Simulation summary

[r2SCAN] RuAl [Pm-3m], La migration by the vacancy mechanism, starting from La on Ru's site and a vacancy of Ru, whose lowest pair has La moved to Al's site, rich limits set by the pure elements or spontaneous vacancies, ignoring other compounds (remark: this method missed its lab check; an upper bound; diffusion in real samples may be far faster): activation energy for diffusion including vacancy formation in the ruthenium-rich limit = 3.69 eV, activation energy for diffusion including vacancy formation in the aluminum-rich limit = 2.27 eV
[ωB97X-V] pre-reaction complex of the gas-phase ligand exchange WH3(O)Cl + BH3 → WH4(O) + BH2Cl, multiplicity: singlet: q_Hirshfeld (first reactant fragment) = 0.07 e
[PBEsol] tetragonal P42/nmc ZrO2 with Sc substituting 3.12% of the cation sites and H substituting 1.56% of the anion sites, cell and ions relaxed to zero stress, single Zr31ScO63H SQS cell (remark: not checked against measurements): shortest axis of the pseudocubic unit cell = 5.066 Å, median of the three pseudocubic lattice parameters = 5.066 Å, pseudocubic long-axis length = 5.170 Å
[PBEsol] a-Al2O3 (7.2 OH/nm²), band of the bend of OH bonded to Al (mixed with the antisymmetric Al-O stretch of OH bonded to three Al; the lower in wavenumber of 2 such; one mode per cell) at the reacting site before the step O-H* + HfCl4 → O-HfCl3* + HCl, simulation cell of 1.1 nm² (remark: such values missed their lab check in r2SCAN+rVV10; one small patch, and a learned potential made the glass; other bonds also changed, which the equation doesn't show; less sure, as it couples to atoms that were held): ν̃_harm = 651 1/cm